Compound & Case & Method & Result \\
\hline
second transition state in the aqueous cleavage of the Si-Si bond of Si(SiH3)F2-SiH3 (a cluster model of silicon) by NH3 & 3 further explicit waters, etchant at 1 mol/L, associative path; at this point: Si-Si breaks & B3LYP-D4/C-PCM & internuclear distance of the scissile Si–Si bond to the leaving group 3.215 Å; magnitude of the imaginary frequency ν‡ 115 1/cm \\
second intermediate in the aqueous cleavage of the Si-Si bond of SiH2(OH)-SiF3 (a cluster model of silicon) by OH⁻ & 3 further explicit waters, etchant at 1 mol/L, associative path; at this point: with the bond broken and a new group on the center & B3LYP-D4/C-PCM & internuclear distance of the scissile Si–Si bond to the leaving group 4.115 Å \\
Si(SiH3)(OH)F-SiH3 in water & prior to attack on the bond marked by the dash & B3LYP-D4/C-PCM & internuclear distance of the scissile Si–Si bond to the leaving group 2.352 Å \\
the first transition state in the aqueous oxidation of the Si-Si bond of SiH2(SiH3)-SiH3 (a cluster model of silicon) by HO2⁻ & 3 further explicit waters, etchant at 1 mol/L, multistep oxidation; at this point: Si-O forms & B3LYP-D4/C-PCM & internuclear distance of the scissile Si–Si bond to the leaving group 2.338 Å; magnitude of the imaginary frequency ν‡ 54 1/cm \\
second intermediate in the aqueous cleavage of the Si-Si bond of SiH2(OH)-Si(SiH3)3 (a cluster model of silicon) by HF2⁻ & 3 further explicit waters, etchant at 1 mol/L, associative path; at this point: with the bond broken and a new group on the center & B3LYP-D4/C-PCM & internuclear distance of the scissile Si–Si bond to the leaving group 4.764 Å; length of the new Si-F bond 1.630 Å; bond angle between the newly attached and departing groups 146 deg \\
the second transition state in the aqueous oxidation of the Si-Si bond of Si(OSiH3)(SiH3)2-SiH3 (a cluster model of silicon under its native oxide) by H2O2 & 3 further explicit waters, etchant at 1 mol/L, multistep oxidation; at this point: Si-O forms, Si-Si breaks, O-O breaks and H transfer & B3LYP-D4/C-PCM & internuclear distance of the scissile Si–Si bond to the leaving group 2.521 Å; magnitude of the imaginary frequency ν‡ 416 1/cm \\
aqueous Si(OH)3-SiH2OH & before any attack on the bond shown by the dash & B3LYP-D4/C-PCM & internuclear distance of the scissile Si–Si bond to the leaving group 2.342 Å \\
the second transition state in the aqueous oxidation of the Si-Si bond of SiH(OH)-Si on an edge of a ten-atom cage cut from silicon and capped with H, as on a (100) face (a cluster model of silicon) by peracetic acid & 3 further explicit waters, etchant at 1 mol/L, multistep oxidation; at this point: 2 Si-O bonds form, Si-Si breaks and O-O breaks & B3LYP-D4/C-PCM & internuclear distance of the scissile Si–Si bond to the leaving group 2.452 Å; magnitude of the imaginary frequency ν‡ 478 1/cm; forming Si–O bond distance 2.870 Å; angle θ between the incipient bond and the bond to the leaving group (LG) 100 deg \\
intermediate in the aqueous oxidation of the Si-Si bond of Si(SiH3)(SnH3)(OH)-SiH3 (a cluster model of SiGeSn) by peracetic acid & 3 further explicit waters, etchant at 1 mol/L, multistep oxidation; at this point: adduct & B3LYP-D4/C-PCM & internuclear distance of the scissile Si–Si bond to the leaving group 2.337 Å \\
the third transition state in the aqueous cleavage of the Si-Si bond of Si(SiH3)(CH3)(OH)-SiH3 (a cluster model of silicon with carbon) by HF2⁻ & 3 further explicit waters, etchant at 1 mol/L, associative path; at this point: 3 H transfers & B3LYP-D4/C-PCM & internuclear distance of the scissile Si–Si bond to the leaving group 4.096 Å; magnitude of the imaginary frequency ν‡ 963 1/cm \\
first transition state in the aqueous oxidation of the Si-Si bond of Si(OH)-Si at a corner of a ten-atom cage cut from silicon and capped with H, as on a (111) face (a cluster model of silicon) by HO2⁻ & 3 further explicit waters, etchant at 1 mol/L, multistep oxidation; at this point: Si-O forms & B3LYP-D4/C-PCM & internuclear distance of the scissile Si–Si bond to the leaving group 2.407 Å; magnitude of the imaginary frequency ν‡ 118 1/cm; forming Si–O bond distance 2.428 Å; angle θ between the incipient bond and the bond to the leaving group (LG) 175 deg \\
first transition state in the aqueous cleavage of the Si-Si bond of Si(SiH3)3-SiH3 (a cluster model of silicon) by HF2⁻ & 3 further explicit waters, etchant at 1 mol/L, associative path; at this point: Si-F forms and 2 H transfers & B3LYP-D4/C-PCM & internuclear distance of the scissile Si–Si bond to the leaving group 2.338 Å; magnitude of the imaginary frequency ν‡ 67 1/cm; forming Si–F bond distance 2.047 Å; angle θ between the incipient bond and the bond to the leaving group (LG) 88 deg \\